Calculated properties

TASK gives an N vacancy near the interface of Si<sub>3</sub>N<sub>4</sub> deposited on the polar faces of Al<sub>0.25</sub>Ga<sub>0.75</sub>N (1.8 Å inside the a-Si<sub>3</sub>N<sub>4</sub> layer, measured from interface 2 with the N-face (000-1) of Al<sub>0.25</sub>Ga<sub>0.75</sub>N, site bonded to 3 Si atoms) (remark: one site in one model; the carrier is trapped on other atoms nearby; the same calculation in HSE06 missed its lab check) an effective correlation energy U (charge +1) of 1.57 eV and an effective correlation energy U (charge 0) of -1.93 eV.
r²SCAN predicts that near-interface oxygen vacancy in a-Al<sub>2</sub>O<sub>3</sub>/a-In<sub>3</sub>GaZn<sub>2</sub>O<sub>8</sub> (1.4 Å from interface 2 in a-Al<sub>2</sub>O<sub>3</sub>, coordinated by 3 Al) (remark: one site in one model; a nearby site is lower; a lower state of another sort isn't counted; includes a wider rearrangement of the stack; not converged with the cell's size; a lower structure may be missing; the same calculation in HSE06 missed its lab check) has an effective correlation energy U (charge +1) of -1.00 eV.
HISS predicts that the nitrogen-on-oxygen substitutional defect in amorphous indium-gallium-zinc oxide (In:Ga:Zn molar ratio of 1:1:4) (site: O, original coordination: 4 Zn (1.94, 1.99, 2.01, 2.02 Å)) (remark: a learned potential made the glass; not checked against measurements, and a related check on crystals missed; a single hole may be bound too weakly; one site in one model; may include the glass's own relaxation; includes a lasting rearrangement of the glass) has an effective correlation energy U of -0.09 eV.
DD-PBE0 gives O-site N in amorphous In-Ga mixed oxide ([In]:[Ga] = 3:1) (O site, originally CN = 3 with r(O–Ga) = 1.93, 1.93 Å and r(O–In) = 2.13 Å) (remark: a learned potential made the glass; not checked against measurements, and a related check on crystals missed; a single hole may be bound too weakly; one site in one model) an effective correlation energy U of -0.53 eV.